Calculated properties

crystal & system & functional & remark & lower bound on the base-10 logarithm of the uptake rate on Ru(0001) relative to HfO2 at 350 °C & upper bound of log_10(r_Ru(0001)/r_HfO2), r = uptake rate, at 350 °C \\
\hline
clean (0001) surface of ruthenium in comparison with amorphous HfO2 bearing 6.7 OH per square nanometer & initial uptake of HfCl4 after the inhibitor thiophene (100 Pa; a layer with a one-molecule gap in each cell wherever it stays), gas-phase precursor at a pressure of 10 Pa & transition-state theory on optB88-vdW//r²SCAN+rVV10 (no better than guessing on published processes) & r2SCAN+rVV10 missed its lab check on sticking probabilities; first steps on ideal surfaces, not a film's selectivity; one patch of a glass that a learned potential made; the limits are for a further step that takes 1 s or no time; this approach missed its lab check on selectivity; uptake on HfO2 may be too high; uptake on Ru(0001) may be too high & -1.8 & 0.0 \\